- ordered In0.5Al0.5Ge (P4/mmm): r2SCAN meta-GGA (remark: doubtful) density of states within about 0.2 eV of the Fermi level 0.364 states/eV per atom, mean Fermi velocity 11.17 10⁵ m/s